Calculated properties

| Crystal | Space group | System | Functional | Remark | Result | experimental value |
|---|---|---|---|---|---|---|
| Bi1 I1 O2 Sr1 | No. 63 | - | r2SCAN+rVV10 | - | ρ 6.66 g/cm³; decomposition energy (negative if stable) -102 meV per atom; cohesive energy 4.39 eV/atom | - |
| Ni1 O6 Te1 Ti1 | No. 102 | temperature: 300, grain: 50 | Boltzmann equation in the hybrid HSE06 | without scattering by spins | mean phonon thermal conductivity at 300 K from Boltzmann transport with the HSE06 hybrid functional 14.71 W m⁻¹ K⁻¹; lowest principal lattice thermal conductivity (LTC) at 300 K from an HSE06 phonon BTE calculation 14.32 W m⁻¹ K⁻¹; ratio of maximum to minimum directional lattice thermal conductivity at 300 K from the Boltzmann transport equation with HSE06 1.04; HSE06 mean lattice thermal conductivity κ_lat at 300 K including boundary scattering in 50 nm grains 6.5 W m⁻¹ K⁻¹ | - |
| SrInAlTe4 | P4/nbm | - | DD-RSH-CAM with spin-orbit coupling | - | calculated electronic band gap 1.62 eV | - |
| LiZn2InTe4 | I-42m | (102) surface | r2SCAN+rVV10 | - | surface energy 0.44 J/m² | - |
| Te3 Y4 Zn1 | No. 221 | - | r2SCAN+rVV10 | - | net magnetic moment μ 0.00 μ_B/atom | - |
| Cu2 S4 Si1 Zn1 | No. 7 | (010)-oriented surface | r²SCAN | - | IP 5.25 eV | - |
| Al1 N2 Ti1 | No. 166 | - | r²SCAN | - | shear modulus G 209 GPa; elastic modulus 502 GPa | Ti0.5Al0.5N (alloy): Young's modulus = 450 GPa (film, approximate, sputtered coating, residual stress -1.5 GPa) |
| Ruddlesden–Popper Ba3Sn2O7 | - | - | r2SCAN+rVV10 | - | ρ 6.89 g/cm³; decomposition energy (negative if stable) -1 meV per atom; cohesive energy 5.44 eV/atom | - |
| Co3 Fe1 Nb2 | No. 194 | - | r²SCAN | - | min. plasma freq. over all directions 1.82 eV; ωp (maximum over directions) 2.10 eV; rms electron velocity at the Fermi level 1.26 10⁵ m/s; ρ × λ 18.5 10⁻¹⁶ Ω m²; product of bulk resistivity and mean free path along the most favourable axis 15.2 10⁻¹⁶ Ω m²; ρ0λ along the worst transport axis 20.7 10⁻¹⁶ Ω m² | - |
| Ca6ZrO8 | Fm-3m | - | Boltzmann equation in r2SCAN | - | ratio of coherence conductivity κc to total lattice thermal conductivity κL at 300 K (BTE with the r2SCAN functional) 5.59 %; κL,max/κL,min at 300 K (r2SCAN, BTE) 1.00; r2SCAN phonon thermal conductivity κph in the direction of poorest heat conduction at 300 K 7.44 W m⁻¹ K⁻¹; ⟨Γ/ω⟩ (phonon BTE, r2SCAN, 300 K) 1.91 %; r2SCAN BTE lattice thermal conductivity at 300 K, averaged over x, y and z 7.44 W m⁻¹ K⁻¹ | - |
| Ag3 In2 | No. 164 | (0001)-oriented surface | r²SCAN | - | vacuum work function 4.26 eV | - |
| Nb2CAs MAX phase | - | - | r2SCAN, intrinsic part, bands filled at 300 K | - | r2SCAN spin Hall conductivity with spin polarization parallel to the spin current 5 ħ/e S/cm; spin Hall conductivity (r2SCAN) -52 ħ/e S/cm | - |